Calculated properties

Task: estimate the EAM (force field) result for Au (Fm-3m).
Answer: v_L (polycrystal) 3.254 km s⁻¹, shear sound speed (polycrystalline) 1.196 km s⁻¹ and elastic-constant Debye temperature T_D 157.3 K
When it is measured, the longitudinal speed of sound is 3.39 km/s, the transverse speed of sound is 1.2 km/s (approximate) and the Debye temperature is 175 K (from electrical resistivity).

Task: estimate the PBE result for FeAl2 (I4/mmm, no. 139) (constrained to the RuAl2 lattice).
Answer: polycrystalline shear modulus in the Voigt-Reuss-Hill approximation 79.58 GPa, E_VRH 187.2 GPa, elastic stiffness constant C11 162.8 GPa, elastic stiffness constant C12 46.36 GPa, elastic stiffness constant C13 71.28 GPa and elastic stiffness constant C33 166.2 GPa

Q: What does MACE-MPA-0 (machine-learned potential) give for NbZrV2Si4 (Pmm2, no. 25)?
A: The volume is 15.2 Å3/atom.

Q: What does PBEsol give for ZnMn4O8 (R-3m, no. 166)?
A: The ρ_calc is 5.044 g cm⁻³, the nearest-neighbor distance averaged over all atoms is 1.925 Å, the a is 5.612 Å, the unit-cell edge length c is 14.96 Å and the average of the 6 shortest interatomic distances from the Zn site is 2.139 Å.

Q: What does PBE give for Mg2TlIn (F-43m, no. 216)?
A: The volume is 25.7 Å3/atom.

Task: estimate the PBE result for TaNbN2 (P-6, no. 174).
Answer: volume 11.5 Å3/atom

Q: What does PBE give for L10 MnNi?
A: The net spin moment is 0.00 μ_B/atom.

Task: estimate the revTPSS result for ThCr2Si2-type SrPd2Sb2 (I4/mmm, no. 139).
Answer: volume 23.2 Å3/atom